Computed values

Compound & Space group & Method & Computed smallest direct gap [eV] \\
\hline
InAlO3 & R3c & r2SCAN & 3.138 \\